We ran PBEsol ΔSCF on r2SCAN+rVV10 geometries on a C atom (in a molecule with no bond to the surface; bonded to H and 2 C; one of 5 alike) of intact adsorbed benzaldehyde on amorphous SiO2 with 4.1 Si-CH3 per nm² (coverage 0.69 per nm²) (remark: not checked against measurements; one small patch, and a learned potential made the glass; at best metastable, as a reacted form is lower) and found that its core-level C 1s binding-energy shift (relative to C bonded to H and 2 C in gaseous benzaldehyde, 1.38 and 1.40 Å from its heavy neighbours) is -1.02 eV.
We ran DFT (r2SCAN) on the 10 O atoms (those within 4 Å of the defect) at an O vacancy (charge 0; the missing O was bonded to 2 In and 1 Zn; nearest metals In at 1.8 Å, Zn at 2.1 Å, In at 2.5 Å, Ga at 3.1 Å and Ga at 3.6 Å) in underdense amorphous InGaZnO₄ of density 5.24 g/cm³ (remark: not checked against measurements; a learned potential made the glass) and found that its mean initial-state O 1s binding-energy shift (relative to the same atoms without the defect) is 0.07 eV.
We ran one-shot HSE06 on r2SCAN+rVV10 orbitals and geometries on an m-HfO₂ (1̄01) slab in vacuum (P21/c, 8 cation layers) (HF coverage of 3 per 35 Å² on each side) (remark: not checked against measurements; sensitive to the arrangement of H; the k-mesh can miss a band edge) and found that its electron affinity (from the bulk band edge, mean of both faces) is 3.00 eV.
We ran DFT (r2SCAN) on N in hcp Ru at the symmetric tilt grain boundary with boundary plane (202̄1) and rotation axis [12̄10] (energetically preferred site, 0.72 nm² of boundary area per solute atom) and found that its shortest N-Ru distance from the solute is 2.03 Å, its Bader charge of the N solute is -1.09 e and its Voronoi volume of the N solute is 9.3 Å³.
We ran DFT (r2SCAN) on interstitial Mo (Moᵢ) in c-silicon (spin magnetic moments of 1 and 0 μB in charge states +1 and 0, respectively) (remark: such energies were too low in their lab check) and found that its vertical emission energy if radiative (electron capture at charge +1) is 0.63 eV, its vertical photoionization energy (electron release from charge 0) is 0.76 eV and its vertical photoionization energy (hole release from charge +1) is 0.14 eV.
We ran HSE06-D3(BJ)//r2SCAN+rVV10 on the reaction O-H* + HfCp2Cl2 → O-Hf(C5H5)Cl2* + CpH (HfCp2Cl2 = dichlorobis(cyclopentadienyl)hafnium) on β-Si3N4(0001) with 6.0 OH and 6.0 NH per nm² (1.50 nm² cell) (remark: not checked against measurements; the slab has a lower form) and found that its reaction energy (from the separated reactants to the adsorbed products) is -0.72 eV, its reaction energy (from the separated reactants to the separated products) is -0.58 eV and its desorption energy of the gaseous product is 0.14 eV.
When the reaction C5H13O2Si* → C3H7* + C2H6O2Si* at a full inhibitor layer of trimethoxy(propyl)silane (bound by Si(nPr)(OMe)3 → SiC5H13O2* + CH2O* + ½ H2; 2.0 per nm²) on bare Mo(110) (1.54 nm² cell) is calculated with rev-vdW-DF2//r2SCAN+rVV10 (remark: r2SCAN+rVV10 missed its lab check on layers' densities and losses; other bonds change too; the products may lie far above their lowest places), the reaction energy (to the adsorbed products) is 0.32 eV.